First-principles data

1. Ti3AuN in Pm-3m, neutral N vacancy (V_N), 35-atom host supercell, chemical potentials taken from the elemental phases: r2SCAN formation energy E_f 4.73 eV
2. Fe4Co3, thin (001)-oriented layer, ~10 Å thick ({100} of the parent cubic lattice), outermost Fe replaced by Mn: PBEsol+DMFT largest long-lived d-shell local moment in the paramagnetic state 3.873 μ_B, maximum instantaneous local moment of a d shell 3.966 μ_B
3. In3GaPAs3 (11-20) surface in P3m1, 4.2 Å slab: HSE06 E_vac − E_CBM 3.37 eV
4. ZrTi6Ge4 in C2/m: HSE06 average DOS within approximately ±0.4 eV of the Fermi level 0.649 states/eV per atom
5. SrAuP (11-20) surface in P-6m2, 4.3 Å slab: PBEsol calculated energy band gap 0.60 eV
6. Cu2PdCo4Ni in P4/mmm: PBEsol average DOS within approximately ±0.4 eV of the Fermi level 1.208 states/eV per atom, spin polarization near E_F -69.98 %, highest spin magnetic moment among all atomic sites 1.696 μ_B
7. AuCuSn2 in P-1, Sb on the Sn site (Sb_Sn) (site 3 of 3), 1 in every 12 substituted: optPBE-vdW (remark: doubtful: it includes the strain energy of another functional's geometry) substitution energy E_sub 0.14 eV
8. Mg3Y3AgCuZn in P-6: HSE06 average DOS within approximately ±0.4 eV of the Fermi level 0.676 states/eV per atom
9. K2SnSeTe in P-1, neutral K vacancy (6-fold site), 30-atom cell: r2SCAN mean outward NN displacement Δr around the defect 0.040 Å, greatest distance moved by any host atom 0.162 Å
10. Sc3Te4 in Pbam, neutral interstitial Te (Te_i), cell size N_atoms = 28: r2SCAN (remark: doubtful: a label or description may not fit the structure that was computed) greatest distance moved by any host atom 0.904 Å
11. tetragonal YC2 in I4/mmm, B substituting for C, 1 in 16: r2SCAN+SOC average DOS within approximately ±0.4 eV of the Fermi level 0.246 states/eV per atom
12. Ru2CuAl3 in Cmmm: r2SCAN formation enthalpy -0.67 eV atom⁻¹
13. ScZrRu2 in Fm-3m: PBEsol+DMFT largest long-lived d-shell local moment in the paramagnetic state 0.050 μ_B, maximum instantaneous local moment of a d shell 1.444 μ_B, quasiparticle mass renormalization 1.067
14. WRu2 in I41/amd: HSE06 (remark: doubtful: it includes the strain energy of another functional's geometry) formation enthalpy -0.02 eV atom⁻¹
15. ZrSnSe3Te in Cc: rev-vdW-DF2 (remark: doubtful: the cell and its end members may not have kept one structure) energy relative to the composition-weighted average of Zr2Se3Te and Sn2Se3Te in their Cc forms 32.21 meV/atom
16. Mg4ZnHg3F8 in R-3m: r2SCAN average DOS within approximately ±0.4 eV of the Fermi level 0.093 states/eV per atom
17. BaSrSe2O6 in R-3, neutral H interstitial (H_i), cell size N_atoms = 30: r2SCAN (remark: doubtful: differences from other cells or methods may come from unequal k-meshes, smearings or other settings) highest spin magnetic moment among all atomic sites 0.162 μ_B
18. Cu2HgSiS4 in Pmn21, As on the Cu site (As_Cu), 1 in every 8 substituted: HSE06 calculated width of the largest electronic gap close to E_F 1.516 eV, calculated energy separation between the highest filled and lowest empty states 1.516 eV
19. BaSrZnP2 in Cmc21: PET-MAD-S 1.6 (machine-learned potential) volume per atom 26.7 Å3/atom
20. MgTi5N6 (010) surface in C2/m, 4.5 Å slab: HSE06 calculated energy band gap 0.00 eV
21. B11 TiAu in P4/nmm: AM05 average DOS within approximately ±0.4 eV of the Fermi level 0.607 states/eV per atom
22. NiAgCu12Ge2 in Imm2: PBEsol average DOS within approximately ±0.4 eV of the Fermi level 0.339 states/eV per atom, energy relative to the composition-weighted average of AgCu6Ge and NiCu6Ge in their P-6m2 forms -0.301 meV/atom
23. NaCl-type strontia, Pb on the Sr site (Pb_Sr), 1 in every 16 substituted: r2SCAN substitution energy E_sub 3.65 eV
24. TiNbNi2Zn2 in P-3m1: r2SCAN a-axis length 4.253 Å, cell parameter along the c axis 5.117 Å, crystallographic density D_x 8.057 g cm⁻³, average nearest-neighbor distance ⟨d_NN⟩ 2.490 Å, minimum interatomic distance 2.456 Å